{"formula": "alpha-PbO2-type germanium oxide(010) surface", "case": "film 13.5 angstroms in thickness", "xc": "PBE", "electron affinity [eV]": 6.43}
{"formula": "LiAlF4 (lithium aluminum tetrafluoride)", "case": "(110) thin film, ca. 9 Å thick", "xc": "r2SCAN", "electron affinity [eV]": 2.62}
{"formula": "tetragonal SnSe2 (tin(IV) selenide)", "sg": "I-42d", "case": "(110) facet, film 17.8 angstroms in thickness", "expt.": "SnSe2 (P-3m1): electron affinity 5.18 eV (n-type)", "xc": "HSE06@PBE", "electron affinity [eV]": 4.79}
{"formula": "rutile-type silicon dioxide(100) surface", "case": "film 10.5 angstroms in thickness", "expt.": "SiO2 (amorphous): electron affinity 0.9 eV (298 K)", "xc": "PBEsol", "electron affinity [eV]": 4.03}
{"formula": "Sn8TeS3Se4", "case": "nanosheet", "xc": "PBE", "electron affinity [eV]": 3.32}
{"formula": "trigonal GaAlN2(11-20) surface", "sg": "P3m1", "case": "film 7.9 angstroms in thickness", "xc": "LDA", "electron affinity [eV]": 4.01}
{"formula": "rhombohedral In2S3 (indium sulphide)", "sg": "R-3", "case": "(11-20) facet, film 12.9 angstroms in thickness", "xc": "r2SCAN", "electron affinity [eV]": 5.32}
{"formula": "GeSiCSn", "sg": "P3m1", "case": "(11-20) surface, 7.4 Å film", "xc": "PBE+D3", "electron affinity [eV]": 4.19}
{"formula": "cubic Sr2HfSiO6(110) surface", "sg": "Fm-3m", "case": "film 10.9 angstroms in thickness", "xc": "r2SCAN+D3(BJ)", "electron affinity [eV]": 3.55}
{"formula": "rhombohedral Zn5S3Se2(11-20) surface", "sg": "R3m", "case": "film 3.9 angstroms in thickness", "xc": "PBE", "electron affinity [eV]": 3.27}
{"formula": "orthorhombic BiAuO3(010) surface", "sg": "Ama2", "case": "film 13.2 angstroms in thickness", "xc": "LDA", "electron affinity [eV]": 4.99}
{"formula": "monoclinic Ge4Si(100) surface", "sg": "C2/m", "case": "film thickness: 17.4 Å, termination: H", "xc": "optB88-vdW", "electron affinity [eV]": 3.62}